[GGA-PBEsol] Sc5GaN6 (Pmmm), neutral Sc vacancy (site 1 of 3), vs. pure elements, 48 atoms/cell: formation energy = 9.2 eV